| crystal | symmetry | system | method | remark | electron work function [eV] |
|---|---|---|---|---|---|
| U2RhC2 | I4/mmm | (001) surface, 12.3 Å film | r2SCAN | doubtful | 3.34 |
| CoPdAu2Sn4 | C2/m | (010) surface, 4.1 Å film | r2SCAN | - | 4.58 |
| Sr₂O₅I | C2 | (0 0 1)-oriented surface, 11.3 Å film | vdW-DF2 | - | 3.59 |
| potassium trifluoroargentate(II) | Pnma | (1 0 0)-oriented surface, 12.3 Å film | AM05 | - | 6.17 |
| intermetallic Nb₅Pd₄Au | P4/mmm | (1 0 1)-oriented surface, 11.1 Å film | LDA | - | 4.22 |
| VMoAs4 | Cm | (010) surface, 9.8 Å film | r²SCAN+SOC | - | 4.66 |
| barium platinum phosphide (Ba₄PtP) | C2/c | (0 0 1)-oriented surface, 12.7 Å film | HSE06 | - | 2.31 |
| Pt3Sb2 | Ibam | (110) surface, 11.1 Å film | MVS | - | 4.57 |